Computed values

With DFT-PBEsol, we obtain for Zn4AsPN6 (Cm) a ⟨ε<sub>∞</sub>⟩ of 5.881 and an isotropically averaged refractive index n(λ → ∞) of 2.425.
With DFT (r2SCAN), we obtain for Sb<sub>6</sub>WO<sub>12</sub> (R-3) a ⟨ε<sub>∞</sub>⟩ of 4.689, an isotropically averaged refractive index n(λ → ∞) of 2.166 and a refractive index difference n<sub>e</sub> − n<sub>o</sub> of 0.165.